crystal	system	method	remark	V contribution to the conduction band minimum [%]	E_c(minority spin) − E_c(majority spin) [eV]
hexagonal SiC (4H, P6₃mc) with 1.3×10²¹ V atoms/cm³ occupying 2.78% of the Si positions	neutral dopants periodically arranged on quasi-cubic sites (4 C neighbors, C_s symmetry), undoped lattice constants from r2SCAN, SOC omitted	DFT-r2SCAN	not checked against measurements; another form is close in energy, and other methods may prefer it	31	0.054